Computed values

Task: estimate the r2SCAN result for Zr$_{3}$Ir (I-42m).
Answer: magnetization M 0.1 Bohr magnetons per atom

Q: What does r²SCAN, from the Fermi surface give for Ta$_{2}$NiRh$_{5}$ (Pbam)?
A: The average plasma frequency ω$_{p}$ is 3.86 eV.

Task: estimate the r2SCAN result for MnMo$_{17}$N$_{36}$ (Cm).
Answer: magnetization M 0.0 Bohr magnetons per atom

Q: What does r²SCANh give for Cu$_{8}$Ga$_{7}$SbO$_{16}$ (Cm) (NM calculation)?
A: The formation energy from the elements is -1.4 eV/atom.